First-principles data

rutile TiO2 with 1 Mg for Ti and 1 O vacancy in 8 formula units, lowest arrangement found, stress-free, space group Cm, the ideal rutile cell's axes a ≤ b by LDA (remark: the same calculation in r2SCAN+rVV10 missed its lab check; the cell is polar, so this may be a frozen ferroelectric's response; undoped rutile TiO2 comes out much too soft) -> soft-mode frequency along a 91 cm-1, soft-mode frequency along b 91 cm-1, soft-mode frequency along c 120 cm-1, soft-mode share of the ionic permittivity along a 0.12, soft-mode share of the ionic permittivity along b 0.12, soft-mode share of the ionic permittivity along c 0.12
hafnium dioxide (HfO₂) in Pca2₁, hafnium–oxygen divacancy (V_Hf–V_O), charge -3, spin 1/2, on the O site with 3 Hf at a mean 2.10 Å, about C1 symmetry, nucleus: Hf with 7 O at 2.04 to 2.27 Å, 3.52 Å from the atom with the most spin by HSE06 (remark: hardly checked against measurements for such a metal; the electron may be partly the host's own; the orbital term is left out, and may be large; the isotropic part lacks core polarization) -> isotropic ¹⁷⁷Hf hyperfine coupling a 28.2 MHz, axial ¹⁷⁷Hf hyperfine coupling b (A∥ = a + 2b) 0.69 MHz
HBr adsorbed on the bare (0001) facet of Co, intact molecule, surface coverage 1.19 nm^-2 by vdW-DF2 (remark: the same calculation in r2SCAN+rVV10 missed its lab check; at best metastable, as a reacted form is lower in r2SCAN+rVV10) -> adsorption energy (negative if bound) -0.21 eV
amorphous InGaZnO4 of low density (5.53 g/cm³), O atom (bonded to 2 In, 1 Ga and 1 Zn; 2.27 Å from the defect) at interstitial H (charge -1; as a hydroxyl; nearest metals Zn at 2.4 Å, Ga at 2.5 Å, In at 2.5 Å, In at 2.8 Å and Ga at 3.2 Å) by r2SCAN (remark: such values missed their lab check; a learned potential made the glass; metals trap two of the electrons, and in HSE06 such forms are almost never as stable as charge +1; includes a lasting rearrangement of the glass) -> quadrupole coupling C_Q of ¹⁷O 3.40 MHz, field-gradient asymmetry η 0.75